{"formula": "ordered TiNb₀.₅Ta₁.₅N₃", "sg": "R3", "xc": "r2SCAN+SOC", "volume [Å³/atom]": 10}
{"formula": "AlCo₂Si₂", "sg": "P-3m1", "xc": "LDA", "volume [Å³/atom]": 12}
{"formula": "InCu4Sn", "sg": "F-43m", "case": "on the lattice of AgCu4Sn", "xc": "GGA-PBEsol", "electron-phonon coupling constant λ": 0.231, "electrons' mean free path at 300 K [nm]": 19.47}
{"formula": "HfLa₂MgO₆", "sg": "R-3", "xc": "GGA-PBEsol", "remark": "without LO-TO splitting", "highest zone-center phonon [cm-1]": 715}
{"formula": "Al₃PtZr₃Si₂", "sg": "P-62m", "xc": "GGA-PBEsol", "elastic constant C33 [GPa]": 213.8, "elastic constant C44 [GPa]": 90.10, "Poisson's ratio (Hill average)": 0.335, "longitudinal speed of sound in a polycrystal [km/s]": 5.605, "transverse speed of sound in a polycrystal [km/s]": 2.792, "elastic Debye temperature [K]": 364.5}
{"formula": "In₃AlP₃Bi", "sg": "Cm", "xc": "r2SCAN+D3(BJ)", "calculated band gap [eV]": 0.0}
{"formula": "Y2ZnSnN4", "sg": "Pm", "xc": "r²SCAN", "calculated smallest direct gap [eV]": 0.462}
{"formula": "SnPb₃Se₄", "sg": "R-3m", "case": "-3% (0001) biaxial strain, out-of-plane dimension fixed", "xc": "LDA", "lowest optical phonon at the zone centre (negative if imaginary) [cm⁻¹]": 47.95}
{"formula": "PdBa₃O₄", "sg": "I4/mmm", "xc": "r²SCAN", "formation energy [eV/atom]": -2.3}
{"formula": "V₄WC₅", "sg": "P-6m2", "xc": "MACE-MPA-0 (machine-learned potential)", "elastic constant C44 [GPa]": 99.83, "Poisson's ratio (Hill average)": 0.318, "longitudinal speed of sound in a polycrystal [km/s]": 8.386, "transverse speed of sound in a polycrystal [km/s]": 4.331, "elastic Debye temperature [K]": 678.9}
{"formula": "ordered BaSr₀.₅Ca₃.₅Mg", "sg": "I4mm", "xc": "r²SCAN", "density [g/cm³]": 2.183, "mean distance to the nearest neighbour [Å]": 3.741, "lattice constant a [Å]": 5.873, "lattice constant c [Å]": 30.50, "mean distance from Ca to its 13 nearest neighbours [Å]": 4.021, "mean distance from Sr to its 13 nearest neighbours [Å]": 3.902}
{"formula": "Zn₅MgS₄Te₂", "sg": "Cm", "xc": "HSE06", "calculated band gap [eV]": 2.0}
{"formula": "AlZn₂AgS₂O₂", "sg": "Fmm2", "xc": "r²SCAN", "electron effective mass [m_e]": 0.24}
{"formula": "MgSbTe2Br", "sg": "C2/m", "case": "on the lattice of MgSbSe2Br", "xc": "r2SCAN0", "calculated band gap [eV]": 2.3}
{"formula": "Cu₅Au", "sg": "P-62m", "case": "keeping the AuZn₅ lattice", "xc": "LDA", "density of states within about 0.2 eV of the Fermi level [states/eV per atom]": 0.323}
{"formula": "LaZn2Al2", "sg": "P4/mmm", "xc": "GGA-PBEsol", "resistivity at 300 K [μΩ cm]": 15}